Computed values

1. LiSb3O4I2 (Amm2): r²SCAN shifted to the HSE06 gap refractive index at long wavelengths 2.57, electronic permittivity 6.61, refractive index at 589 nm 2.80, birefringence at long wavelengths 0.160, birefringence at 589 nm 0.214, onset of direct absorption at 1 per μm 2.76 eV
2. AuCd-type PtMo: r²SCAN elastic constant (C11) 584 GPa, elastic constant (C12) 153 GPa, elastic constant (C13) 184 GPa, elastic constant (C22) 557 GPa, elastic constant (C23) 177 GPa, elastic constant (C33) 503 GPa
3. Sc6Rh7Al16 (Fm-3m): r²SCAN mean Bader basin volume (Sc) 13.0 Å³, mean Bader basin volume (Rh) 34.0 Å³, mean Bader basin volume (Al) 9.3 Å³
4. Ga2SnTe (I-42d): r²SCAN+rVV10 theoretical band gap 0.38 eV
5. intermetallic CaCrAl₁₁ (C2/m, No. 12): r²SCAN shear modulus 49.2 GPa, Young's modulus 122 GPa, Poisson ratio 0.24, density 2.91 g/cm³, hydrostatic bulk modulus 78.9 GPa, universal anisotropy index 0.18
6. Hf₃Zr₃CoSb₂ (hafnium zirconium cobalt antimonide) (P-62m, No. 189): r²SCAN bulk modulus 128 GPa
7. C₅H₁₀N₂S₅ (P-1, No. 2): r²SCAN+rVV10 electron density of states mass 3.8 m_e, effective density of conduction states at 300 K 1.8e+20 per cm³, distance to the next conduction band 0.05 eV, hole mass 18 m_e, hole density of states mass 13 m_e, effective density of valence states at 300 K 1.2e+21 per cm³
8. AuGaTe₂ (gold gallium telluride) (Ibam, No. 72): r²SCAN+rVV10 absorption of a small sphere in water (400 to 700 nm) 5.9 μm²/μm³, absorption of a small sphere in water (700 to 1350 nm) 0.51 μm²/μm³